Calculated properties

Q: What does HSE06 give for an interstitial Ni atom (Ni_{i}) in m-hafnium oxide (charge +1, spin 1/2, about Ci symmetry, nucleus: Hf with 7 O at 2.05 to 2.22 Å, 2.93 Å from the atom with the most spin, mean of 2 alike) (remark: hardly checked against measurements for such a metal; the isotropic part lacks core polarization)?
A: The principal component of A(¹⁷⁷Hf) with the smallest absolute value is -1.60 MHz, the hafnium-177 hyperfine interaction tensor eigenvalue with the middle absolute value is -1.63 MHz and the hafnium-177 hyperfine interaction tensor eigenvalue farthest from zero is -1.76 MHz.

Task: estimate the HSE06 result for an oxygen divacancy (VO–VO) in hafnon (hafnium silicate) (charge +1, spin 1/2, about C2v symmetry, nucleus: Hf with 6 O at 2.09 to 2.21 Å, 2.93 Å from the atom with the most spin) (remark: hardly checked against measurements for such a metal; the orbital term is left out, and may be large; the isotropic part lacks core polarization).
Answer: principal component of A(¹⁷⁷Hf) with the smallest absolute value -25.3 MHz, hafnium-177 hyperfine interaction tensor eigenvalue with the middle absolute value -34.0 MHz and hafnium-177 hyperfine interaction tensor eigenvalue farthest from zero -35.2 MHz

Q: What does HSE06 give for Si on Hf's site in HfZrO4 (Pc) (polar orthorhombic phase, Hf and Zr in alternate (001) planes, charge +1, spin 1/2, about C1 symmetry, nucleus: Hf with 7 O at 2.08 to 2.22 Å, 3.49 Å from the atom with the most spin) (remark: the isotropic part lacks core polarization)?
A: The principal component of A(¹⁷⁷Hf) with the smallest absolute value is -7.94 MHz, the hafnium-177 hyperfine interaction tensor eigenvalue with the middle absolute value is -8.42 MHz and the hafnium-177 hyperfine interaction tensor eigenvalue farthest from zero is -8.81 MHz.